First-principles data

| formula | system | method | remark | initial-state Ga 1s binding-energy shift (relative to its element's mean in the defect-free film) [eV] | initial-state Ga 1s binding-energy shift (relative to the same atom without the defect) [eV] |
|---|---|---|---|---|---|
| melt-quenched amorphous InGaZnO4 (quench rate 3 K/ps) | Ga atom (bonded to 4 O; 2.85 Å from the defect) at interstitial H (charge -1; as H on metal; nearest metals Ga at 1.6 Å, Zn at 2.0 Å, Ga at 2.7 Å, Ga at 2.8 Å and Zn at 3.0 Å) | DFT-r2SCAN | not checked against measurements; a learned potential made the glass; usually not the lowest form at this charge; without the cell's charged background, about 0.2 eV higher per unit of positive charge; with the core hole its sign may differ | 0.02 | 0.01 |